When the (Ge_Si + C_Si) complex in alpha-quartz silica (charge +1, spin 1/2, about C1 symmetry, nucleus: O with 1 Si at 1.66 Å, with the most spin) is calculated with r²SCAN on HSE06 geometries, the quadrupole coupling eQVzz/h of ¹⁷O is -15.4 MHz and the net spin on the atom (in its Voronoi cell) is 0.902 electrons.
When Moᵢ in monoclinic hafnium oxide (space group P2₁/c, #14) (charge +2, spin 1, about Ci symmetry, nucleus: O with 1 Mo at 2.05 Å and 3 Hf at 2.16 to 2.20 Å, 2.05 Å from the atom with the most spin, mean of 2 alike) is calculated with r²SCAN on HSE06 geometries (remark: the ground state is unsure), the quadrupole coupling eQVzz/h of ¹⁷O is 2.08 MHz and the net spin on the atom (in its Voronoi cell) is 0.103 electrons.